- K2OsO2Cl4 in I4/mmm, (101) surface, 21.7 Å thick: r2SCAN+SOC (remark: doubtful: it includes the strain energy of another functional's geometry) specific surface energy 0.08 J m⁻²
- MgNi5P2 in Immm, (010) surface, 9.6 Å thick: SevenNet-0 (machine-learned potential) specific surface energy 1.49 J m⁻²
- aragonite (CaCO3), (001) surface, 11.9 Å thick: PET-OMat-S (machine-learned potential) specific surface energy 0.59 J m⁻² [experimental value: CaCO3 (R-3c): surface energy = 0.23 J/m² (single crystal, solid-vapour)]
- CaZnGe in P-62m, (10-10) surface, 11.9 Å thick: DFT-HSE06 (remark: doubtful: it includes the strain energy of another functional's geometry) specific surface energy 1.08 J m⁻²
- TbIr2Ge2 in P4/nmm, (100) surface, 8.3 Å thick: PET-OMat-S (machine-learned potential) specific surface energy 1.30 J m⁻²
- Mg3BN3 in P4/mmm, (110) surface, 8.7 Å thick: DFT-PBEsol specific surface energy 0.80 J m⁻²
- ZrCrGe in P-62m, (10-10) surface, 5.8 Å film: DFT-r2SCAN (remark: doubtful: it includes the strain energy of another functional's geometry) specific surface energy 2.22 J m⁻²
- AgSn4Sb5 in I4/mmm, (110) surface, 12.0 Å thick: DFT-r2SCAN specific surface energy 0.27 J m⁻²
- YGe3 in Cmcm, (110) surface, 11.8 Å thick: MACE-MPA-0 (machine-learned potential) specific surface energy 1.06 J m⁻²
- BaCuGa2 in Cmcm, (001) surface, 3.5 Å thick: DFT-HSE06 (remark: doubtful: it includes the strain energy of another functional's geometry) specific surface energy 0.94 J m⁻²
- Mg2Si in P4/nmm, (100) surface, 8.3 Å thick: DFT-HSE06 (remark: doubtful: it includes the strain energy of another functional's geometry) specific surface energy 0.74 J m⁻²
- Hf2N2Se in Immm, (100) surface, 5.3 Å thick: SevenNet-l3i5 (machine-learned potential) specific surface energy 1.54 J m⁻²
- TaRh2 in Cmmm, (010) surface, 11.9 Å thick: optB88-vdW specific surface energy 2.91 J m⁻²
- Al2PN in Cm, (010) surface, 5.2 Å film: DFT-r2SCAN specific surface energy 1.30 J m⁻²
- SrRh2Al2 in P4/nmm, (100) surface, 6.5 Å thick: DFT (LDA) (remark: doubtful: it includes the strain energy of another functional's geometry) specific surface energy 1.60 J m⁻²
- IrNi in I4_1/amd, (100) surface, 7.3 Å thick: TM (remark: doubtful: it includes the strain energy of another functional's geometry) specific surface energy 3.28 J m⁻²
- NiAu2In in I4/mmm, (100) surface, 4.0 Å thick: HISS (remark: doubtful: it includes the strain energy of another functional's geometry) specific surface energy 1.04 J m⁻²
- NaPoSe2 in I4_1/amd, (101) surface, 10.7 Å thick: PET-MAD-S 1.6 (machine-learned potential) specific surface energy 0.28 J m⁻²
- BaZn3Ga in I4mm, (100) surface, 6.7 Å thick: PET-MAD-S 1.6 (machine-learned potential) specific surface energy 0.79 J m⁻²
- MnRhCoSi in F-43m, (110) surface, 8.1 Å thick: DFT-HSE06 (remark: doubtful: it includes the strain energy of another functional's geometry) specific surface energy 1.93 J m⁻²
- Rb2K2BeAs2 in R-3m, (11-20) surface, 5.7 Å thick: DFT-HSE06 specific surface energy 0.22 J m⁻²
- ordered Rb0.5K0.5BiO2 in C2, (100) surface, 6.5 Å thick: SevenNet-0 (machine-learned potential) specific surface energy 0.35 J m⁻²
- Co3Al2Si in P4/mmm, (110) surface, 3.9 Å film: HISS (remark: doubtful: it includes the strain energy of another functional's geometry) specific surface energy 1.44 J m⁻²
- CuZn3Ga in Cmcm, (110) surface, 8.1 Å thick: DFT-PBEsol specific surface energy 1.08 J m⁻²
- Rh2CuAl8 in C2/m, (010) surface, 20.4 Å thick: DFT (LDA) (remark: doubtful: it includes the strain energy of another functional's geometry) specific surface energy 1.32 J m⁻²
- TiCoNiGa in F-43m, (110) surface, 8.2 Å film: AM05 (remark: doubtful: it includes the strain energy of another functional's geometry) specific surface energy 2.13 J m⁻²
- TaIr8 in I4/mmm, (110) surface, 11.6 Å thick: SevenNet-l3i5 (machine-learned potential) specific surface energy 2.41 J m⁻²
- Sr2GaNbO6 in I4/m, (100) surface, 5.5 Å thick: MACE-MPA-0 (machine-learned potential) specific surface energy 0.76 J m⁻²
- Nb5W2 in I4/mmm, (100) surface, 6.4 Å thick: r2SCAN+SOC (remark: doubtful: it includes the strain energy of another functional's geometry) specific surface energy 3.09 J m⁻²
- KPbBi in P6_3mc, (10-10) surface, 4.0 Å thick: DFT-PBEsol specific surface energy 0.37 J m⁻²
- RuB2 in Pmmn, (100) surface, 8.6 Å thick: DFT-PBEsol specific surface energy 2.89 J m⁻²
- Ti2Ru3Ni2Al3 in C2/m, (110) surface, 8.0 Å thick: MACE-MPA-0 (machine-learned potential) specific surface energy 2.21 J m⁻²